First-principles data

At the r2SCAN level, HfN (space group P63/mmc) shows a width of the energy range where the principal components of Re ε differ in sign of 0.35 eV and a ⟨ε_2^inter⟩ (800–2500 nm) of 5.4.

According to r2SCAN, Rh5TiMg4 (space group P4/mmm) has a bulk modulus B of 141 GPa.

At the r2SCAN level, CoU6 (space group I4/mcm) shows a density of states at the Fermi energy of 1.64 per eV per atom.

According to r²SCAN+U, FeLi3P8O24 (space group C2) has a shortest P–O bond length of 1.47 angstrom, a shortest Li–O bond length of 1.93 angstrom and a shortest Fe–O bond length of 1.98 angstrom.

At the r2SCAN level, NpLi2NaS4 (space group I-4m2) shows a magnetic moment per atom of 0.0 μ_B/atom.

At the r²SCAN+U level, NpBaTlCl6 (space group P-31c) shows a magnetic moment per atom of 0.4 μ_B/atom.

According to r2SCAN, Ba2CuAu2 (space group C2/m) has an ε_2^inter(3 eV) of 5.4 and an ε_2^inter(5 eV) of 4.4.

At the r²SCAN+rVV10 level, Cs2VTe3 (space group Cmcm) shows a calculated smallest valence-to-conduction band separation at the same k-point of 0.40 eV and a calculated fundamental gap including spin–orbit effects of 0.39 eV.